interstitial-type H defect near the interface of an orthorhombic HfO2(100) layer on non-crystalline Al2O3, 6.3 Å inside o-HfO2 from interface #2, 1 O neighbours at charge +1, 2 Hf neighbours at charge -1 by HISS (remark: one site in one model; a metastable level in HSE06; the H stays a proton, with its electrons on the stack's own atoms; its depth differs with its charge; the same calculation in HSE06 missed its lab check) -> ε(+1/0) above the valence band of orthorhombic-phase HfO2 6.49 eV
monoclinic hafnium(IV) oxide [P21/c, no. 14], pair made of Sc incorporated on the Hf sublattice and Mg incorporated on the Hf sublattice, charge 0, spin 1/2, about C1 symmetry, nucleus: Sc with 7 O at 2.10 to 2.28 Å, part of the defect, 2.28 Å from the atom with the most spin by r2SCAN on HSE06 geometries (remark: not checked against measurements) -> eQV_zz/h at the ⁴⁵Sc nucleus -17.1 MHz